First-principles data

Formula & Symmetry & Case & Method & Ionization energy [eV] \\
\hline
(110) chalcopyrite AgGaS2 surface & No. 122 & 8.2 Å film & DFT (r2SCAN) & 6.20 \\
BiSbSe3 & - & As at the Bi position in a sheet, 1 in 7 & HSE06@PBE & 5.90 \\